Crystal	Case	Functional	Remark	Lower limit of log10 of the uptake rate on TiN(100) over that on Si$_3$N$_4$ at 150 °C	log10(r_TiN(100)/r_Si$_3$N$_4$) upper bound (150 °C)
TiN(100) (bare) vs. a-Si$_3$N$_4$ (NH$_2$: 4.3 nm⁻², NH: 4.3 nm⁻²)	initial uptake of (2,4-dimethylpentadienyl)(ethylcyclopentadienyl)ruthenium after the inhibitor acetylacetone (enol) (100 Pa; a layer with a one-molecule gap in each cell wherever it stays), precursor supplied at 10 Pa	transition-state theory on rev-vdW-DF2//r²SCAN+rVV10 (no better than guessing on published processes)	this method missed its lab check on sticking probabilities; first steps on ideal surfaces, not a film's selectivity; one patch of a glass that a learned potential made; the limits are for a further step that takes 1 s or no time; the slab has a lower form; this approach missed its lab check on selectivity; uptake on Si3N4 may be too low; uptake on TiN(100) may be too low	-53.6	-46.4